When BaLiP (P-6m2, #187) is calculated with r2SCAN meta-GGA, the Fermi surface complexity factor at 600 K for a hole concentration of 10²⁰ cm⁻³ is 2.0 and the p-type power factor along the optimal axis relative to the polycrystalline average is 1.73.